{"formula": "hexagonal MoV₂B₆", "sg": "P6/mmm", "case": "tungsten-on-vanadium substitution (W(V)), sublattice concentration 1/6", "xc": "DFT (r2SCAN)", "DOS near EF (about ±0.4 eV) [states/eV per atom]": 0.421}
{"formula": "trigonal Pd₂LaBaSb₂", "sg": "P-3m1", "case": "phosphorus-on-antimony substitution (P(Sb)), sublattice concentration 1/8", "xc": "r2SCAN+SOC", "remark": "doubtful", "DOS near EF (about ±0.4 eV) [states/eV per atom]": 0.384}
{"formula": "hexagonal Hf₃Zr₃GeSi₂", "sg": "P-62m", "xc": "DFT (LDA)", "DOS near EF (about ±0.4 eV) [states/eV per atom]": 0.690}
{"formula": "Fe15Ni", "sg": "Pm-3m", "case": "neutral Fe vacancy (site 1 of 4), 32-atom cell", "xc": "r2SCAN+rVV10", "DOS near EF (about ±0.4 eV) [states/eV per atom]": 0.652, "electron spin polarization in an energy window around EF [%]": -57.74, "maximum local spin moment [Bohr magnetons]": 2.945}
{"formula": "tetragonal GaAu₂BaGe", "sg": "I-4m2", "case": "indium-on-gallium substitution (In(Ga)), with 20% indium", "xc": "hybrid DFT (HSE06)", "DOS near EF (about ±0.4 eV) [states/eV per atom]": 0.409}
{"formula": "Cu2Sn", "sg": "P4/nmm", "case": "Bi substituting for Sn, 1 in 8", "xc": "DFT (r2SCAN)", "DOS near EF (about ±0.4 eV) [states/eV per atom]": 0.308}
{"formula": "trigonal TaZr₂Hf₃N₆", "sg": "P3m1", "case": "neutral tantalum-on-hafnium antisite (Ta(Hf)) (site 3 of 3), 48 atoms per supercell", "xc": "hybrid DFT (HSE06)", "DOS near EF (about ±0.4 eV) [states/eV per atom]": 0.216}
{"formula": "tetragonal GaBa", "sg": "I4/mmm", "xc": "DFT (r2SCAN)", "remark": "doubtful: the cells may differ in a second way, such as a distortion that only some of them made, so their differences needn't come from the stated change", "DOS near EF (about ±0.4 eV) [states/eV per atom]": 0.705}
{"formula": "tetragonal NbNaRb₂OF₅", "sg": "I4mm", "case": "sulfur-on-fluorine substitution (S(F)) (4-fold site), sublattice concentration 1/20", "xc": "DFT (PBEsol)", "remark": "doubtful: the average over energy may be far from the value at the Fermi level itself, and can even change the other way", "DOS near EF (about ±0.4 eV) [states/eV per atom]": 0.283}
{"formula": "trigonal Bi₅Au₃Sb", "sg": "P31m", "case": "neutral boron interstitial (Bᵢ), 27 atoms per supercell", "xc": "DFT (PBEsol)", "DOS near EF (about ±0.4 eV) [states/eV per atom]": 0.473}
{"formula": "ZrCoSiGe", "sg": "R3m", "xc": "r2SCAN+SOC", "DOS near EF (about ±0.4 eV) [states/eV per atom]": 0.531}
{"formula": "rhombohedral ZnNiPd₂Sc₄", "sg": "R-3m", "case": "neutral vacancy on the nickel sublattice (V(Ni)), 32 atoms per supercell", "xc": "SG4", "DOS near EF (about ±0.4 eV) [states/eV per atom]": 0.781}
{"formula": "rhombohedral La₈Ge₃Se₅", "sg": "R-3m", "case": "chlorine-on-selenium substitution (Cl(Se)) (site 1 of 3), sublattice concentration 1/10", "xc": "hybrid DFT (HSE06)", "DOS near EF (about ±0.4 eV) [states/eV per atom]": 0.261}
{"formula": "cubic Zn₂Ti₃N", "sg": "P4₁32", "xc": "vdW-DF3-opt2", "DOS near EF (about ±0.4 eV) [states/eV per atom]": 0.921}
{"formula": "hexagonal Pb₂HgHf₆", "sg": "P-62m", "xc": "rMGGAC", "DOS near EF (about ±0.4 eV) [states/eV per atom]": 0.604}
{"formula": "TiTa5W6", "sg": "C2/m", "case": "neutral Ta vacancy (site 2 of 3), 24-atom cell", "xc": "DFT (PBEsol)", "DOS near EF (about ±0.4 eV) [states/eV per atom]": 0.943}
{"formula": "cubic Au₄LaSb", "sg": "F-43m", "case": "neutral vacancy on the lanthanum sublattice (V(La)), 24 atoms per supercell", "xc": "DFT (r2SCAN)", "DOS near EF (about ±0.4 eV) [states/eV per atom]": 0.358}
{"formula": "orthorhombic RhMo₃Nb₄", "sg": "Pmmm", "case": "scandium-on-niobium substitution (Sc(Nb)) (next to 4 Mo and 4 Rh), sublattice concentration 1/16", "xc": "DFT (PBEsol)", "DOS near EF (about ±0.4 eV) [states/eV per atom]": 0.668}
{"formula": "tetragonal NbTiZrSb", "sg": "I4/mmm", "xc": "AM05", "DOS near EF (about ±0.4 eV) [states/eV per atom]": 0.779}
{"formula": "Pd", "case": "vanadium at a substitutional site, sublattice concentration 1/27", "xc": "DFT (PBEsol)", "DOS near EF (about ±0.4 eV) [states/eV per atom]": 1.475}
{"formula": "tetragonal Mo₂Ta", "sg": "I4/mmm", "case": "neutral tantalum-on-molybdenum antisite (Ta(Mo)), 27 atoms per supercell", "xc": "DFT (PBEsol)", "DOS near EF (about ±0.4 eV) [states/eV per atom]": 0.493}
{"formula": "tetragonal NbTaTi₁₀Sb₄", "sg": "I-42m", "xc": "DFT (PBEsol)", "DOS near EF (about ±0.4 eV) [states/eV per atom]": 1.366, "ΔE_mix vs. P-4m2 Ti₅TaSb₂ and P-4m2 Ti₅NbSb₂ [meV per atom]": -0.444}
{"formula": "4Hb-TaSe2", "sg": "P63/mmc", "case": "V substituting for Ta (site 2 of 2), 25% V", "xc": "r2SCAN+D3(BJ)-ATM", "DOS near EF (about ±0.4 eV) [states/eV per atom]": 0.415, "maximum local spin moment [Bohr magnetons]": 1.278}
{"formula": "Sc2AuAg3", "sg": "P4mm", "case": "Mg substituting for Sc (next to 9 Ag and 1 Au), 1 in 8", "xc": "HISS", "DOS near EF (about ±0.4 eV) [states/eV per atom]": 0.337}